Cu₂Y₂Mg(100) (#127), 11.4 Å thick film
functional: PBEsol
γ_surf: 1.34 J/m2